Simulation summary

Task: estimate the TASK result for a Si dangling bond (backed by three C) with N in place of the Si near the interface of nitrided SiO2 on the polar faces of 4H-SiC (nitrided SiO2/4H-SiC interface 1 (Si face, (0001)), 0.7 Å into the 4H-SiC) (remark: one site in one model; shallow levels aren't counted).
Answer: stable charge state at the VBM of 4H-SiC 1 e and equilibrium charge state at E_F = E_C in 4H-SiC -2 e